Crystal; Symmetry; Case; Functional; Remark; Result
HfTaC2; R-3m; (11-20) facet, 4.8 Å slab; PBE; -; near-Fermi-level density of states (DOS, window half-width ≈ 0.2 eV) 0.504 states/eV per atom
moncheite (PtTe2); -; (11-20) facet, 6.1 Å slab; PBE; doubtful; near-Fermi-level density of states (DOS, window half-width ≈ 0.2 eV) 0.463 states/eV per atom
NiFe; R-3m; (10-10) facet, 5.0 Å slab; PBEsol; -; "near-Fermi-level density of states (DOS, window half-width ≈ 0.2 eV) 1.090 states/eV per atom; spin polarization near the Fermi level -68.05 %; maximum site-projected spin moment 2.865 Bohr magnetons"
NaFeAs; P4/nmm; (100) facet, 9.7 Å slab; r2SCAN; doubtful; near-Fermi-level density of states (DOS, window half-width ≈ 0.2 eV) 0.763 states/eV per atom
MoReS4; Cm; nanosheet, 1 ML; LDA; -; near-Fermi-level density of states (DOS, window half-width ≈ 0.2 eV) 0.475 states/eV per atom
Pd; -; (110) facet, 4.2 Å slab; revPBE; -; near-Fermi-level density of states (DOS, window half-width ≈ 0.2 eV) 2.637 states/eV per atom
TiCoNiAl; P4mm; -; PBE; -; "near-Fermi-level density of states (DOS, window half-width ≈ 0.2 eV) 0.799 states/eV per atom; average Fermi velocity 2.666 10⁵ m/s; spin polarization near the Fermi level 8.30 %; maximum site-projected spin moment 0.714 Bohr magnetons"
Hf4CN3; R-3m; (11-20) facet, 8.0 Å slab; r2SCAN; -; near-Fermi-level density of states (DOS, window half-width ≈ 0.2 eV) 0.465 states/eV per atom